Calculated properties

1. 2H-MoTe2 (P63/mmc), interstitial Ti: r2SCAN+rVV10 (remark: the spin is unsure; a lower state may be missing) unpaired electrons (charge +2) 2, unpaired electrons (charge 0) 0.0, unpaired electrons (charge -1) 1, unpaired electrons (charge -2) 0.0, local moment on the Ti atom (charge +2, in its PAW sphere) 1.50 μB, local moment on the Ti atom (charge -1, in its PAW sphere) 0.14 μB
2. layered hexagonal phase of AlN containing calcium at 25% and germanium at 25% of the cation sites, constrained to stay flat, stress-free, Al₂₄Ca₁₂Ge₁₂N₄₈ SQS supercell, one configuration: r2SCAN+rVV10 effective coordination number of N 3.6, mean bond length of N 1.966 Å
3. an O vacancy with added H and F near the interface of nitrided SiO2 on the polar faces of 4H-SiC, 0.9 Å into the amorphous SiO2 from interface 1, the Si face, (0001), of 4H-SiC against nitrided SiO2: r²SCAN (remark: one site in one model; shallow levels aren't counted) stable charge with the Fermi level at the VBM of 4H-SiC 2 e, stable charge with the Fermi level at the CBM of 4H-SiC 0.00 e
4. Mo (Im3̄m, no. 229), ordered alloy with Pt substituting for 1 of 16 Mo atoms, neutral Mo₁₅Pt supercell, space group Pm-3m, uniaxial tension along [100], transverse stresses relaxed: r²SCAN true tensile stress (at 12.5% tensile strain) 22.5 GPa, true tensile stress (at 15% tensile strain) 21.3 GPa
5. TiB₂ (P6/mmm, no. 191), vanadium incorporated on the Ti sublattice, chemical-potential range limited by precipitation of the pure elements or by vacancies forming spontaneously, without other compounds as competing phases: optB86b-vdW on r2SCAN geometries (remark: not checked against measurements; may not be converged with the cell's size) solution energy (Ti-rich, V from bulk V) 1.05 eV, solution energy (B-rich, V from bulk V) -2.24 eV
6. the gas-phase abstraction GeCl4 + GeH3 → GeCl3 + GeH3Cl: CCSD(T)//ωB97X-D3(BJ) (remark: the same calculation in ωB97M-V missed its lab check on activation energies; its basis overbinds saddles with such heavy atoms, so the barrier is probably too low) activation enthalpy at 298 K (from separated reactants, doublet path) 37.0 kJ/mol
7. wurtzite AlN (P63mc), Ga on Al's site next to Li on Al's site, charge +1, spin 3/2, about Cs symmetry, nucleus: N with 3 Al at 1.89 to 1.92 Å and 1 Li at 2.09 Å, with the most spin, mean of 2 alike: HSE net p spin on the atom (in its PAW sphere) 0.479 electrons
8. amorphous oxide of Ga and Zn in the atomic ratio 2:1, Ga atom (bonded to 4 O at 1.80 to 1.99 Å), melt-quench model no. 8, without defects: r2SCAN with semicore states (remark: such values missed their lab check; a learned potential made the glass) quadrupole coupling C_Q of ⁷¹Ga 25.6 MHz
9. unsupported (0001) slab of corundum-type α-Al₂O₃ (space group R3̄c) containing 7 cation layers, orientation referred to a 4.8 × 4.8 × 13.0 Å cell, 2×2 in-plane repeat, clean slab, 2 Mg replacing Al and 1 O vacancy per 78 Å² lateral cell, dopants at the surface cation layer: one-shot HSE06 on r2SCAN+rVV10 orbitals and geometries (remark: the same calculation in r2SCAN+rVV10 missed its lab check) segregation energy from the film's middle (negative if favorable) -0.454 eV per Mg
10. amorphous phase of In-Ga-Zn-O with 1:1:4 cation stoichiometry, Zn atom (bonded to 4 O; 3.91 Å from the defect) at interstitial H (charge -1; as a hydroxyl; nearest metals Zn at 2.4 Å, Ga at 2.6 Å, Zn at 2.6 Å, Ga at 2.7 Å and Zn at 2.8 Å): LAK on r2SCAN geometries (remark: such values missed their lab check; a learned potential made the glass; the structure isn't a minimum in HSE06; it may ionize in a larger cell; metals trap two of the electrons, and in HSE06 such forms are almost never as stable as charge +1; includes a lasting rearrangement of the glass) quadrupole coupling C_Q of ⁶⁷Zn 35.0 MHz
11. Ge in place of one Si atom 0.4 Å below the Sc-terminated ScSi(010) surface, axes c < a < b: r2SCAN+rVV10 on rescaled rev-vdW-DF2 geometries (remark: the same calculation in rev-vdW-DF2 missed its lab check on pure metals; run without spin, though it may be magnetic) substitution energy (Ge taken from solid Ge, Si returned to solid Si) -0.14 eV
12. amorphous oxide of In and Ga in the atomic ratio 1:5, O atom (bonded to 1 In and 2 Ga; 3.45 Å from the defect) at an O vacancy (charge +2; the missing O was bonded to 3 Ga; nearest metals Ga at 2.1 Å, Ga at 2.5 Å, Ga at 2.8 Å, Ga at 3.1 Å and Ga at 3.2 Å): LAK on r2SCAN geometries (remark: such values missed their lab check; a learned potential made the glass; the sign means little, as η is near 1) quadrupole coupling C_Q of ¹⁷O 4.89 MHz
13. intermediate in the aqueous oxidation of the Si-H bond of Si(GeH3)(SiH3)2-H (a cluster model of SiGe) by H2O2, 3 further explicit waters, etchant at 1 mol/L, multistep oxidation; at this point: adduct: ωB97M-V/SMD//B3LYP-D4 Si-H Wiberg bond order (bond to the leaving group) 0.90, intrinsic atomic orbital charge on the central Si 0.34 e, intrinsic atomic orbital charge on the leaving H -0.15 e, Si-O Wiberg bond order (new bond) 0.33
14. TiN (Fm3̄m, no. 225), (335) surface, unreconstructed, Ti-terminated (111) terraces, 2nd most stable step-edge termination (PBEsol, μ halfway between the elemental limits), lowest-coordinated atom Ti (CN = 3), +0.33 N per period vs. bulk-plus-terrace stoichiometry: LDA on rescaled PBEsol geometries (remark: not checked against measurements) surface energy (chemical potentials midway between the pure elements' limits) 3.88 J/m²
15. reaction Rh(acac)(cod)* + O* → Rh(cyclo[CCH2CH2CHCHCH2CH2CH])(acac)* + OH* on Rh(211), acac: acetylacetonate, cod: 1,5-cyclooctadiene: harmonic transition-state theory on rev-vdW-DF2 (remark: this method missed its lab check on barriers) log10 of the forward rate constant in s⁻¹ (200 °C, per site at unit coverages) 1.2, log10 of the forward rate constant in s⁻¹ (300 °C, per site at unit coverages) 3.4, log10 of the forward rate constant in s⁻¹ (400 °C, per site at unit coverages) 5.0
16. cyclopentadiene (C5H6) on the mixed Al/Ru termination of RuAl(110): r2SCAN+rVV10//rev-vdW-DF2 (remark: the same calculation in rev-vdW-DF2 missed its lab check on binding energies; the slab's lower magnetic state isn't used) harmonic free energy of adsorption at 10 Pa (200 °C) -0.90 eV, harmonic free energy of adsorption at 10 Pa (300 °C) -0.62 eV, harmonic free energy of adsorption at 10 Pa (400 °C) -0.35 eV